Computed values

Formula & Theory & Adsorption energy of whole CO2 in r2SCAN [eV] \\
\hline
CsCl-type RhGa (110) surface & DFT (r2SCAN) & -0.09 \\